Computed values

We ran LAK on a neutral Te antisite on the Se site in a sheet of Sb₂SeTe₂ (20 atoms/cell) (remark: doubtful) and found that its ionization energy is 5.12 eV. When the (010) surface plane of cesium gold selenide (CsAuSe₃) (C2/c, #15) (t_film = 13.1 Å) is calculated with LDA, the ionization energy is 5.25 eV. When the (001) surface of MgY2F8 (C2/m) (8.6 Å film) is calculated with r²SCAN, the ionization energy is 8.27 eV. We ran r2SCAN+rVV10 on the (001) surface plane of Pb₂STe (C2/m, #12) (t_film = 14.3 Å) and found that its ionization energy is 4.24 eV.